Calculated properties

PBEsol predicts that the (11-20) face of Cs₅CuSb₂ (cesium copper antimonide) (space group R-3m, no. 166) (t_film = 9.5 Å) has an ionization potential of 2.19 eV. LAK predicts that the (100) surface of SrCaGe (space group P4/nmm) (22.0 Å film) has an ionization potential of 2.97 eV. HSE03 gives a sheet of SbBO3 (space group P-1) (4 layers) an ionization potential of 6.40 eV. PBEsol predicts that the (110) face of HgZnTe₂ (mercury zinc telluride) (space group I-42d, no. 122) (t_film = 8.9 Å) has an ionization potential of 5.05 eV.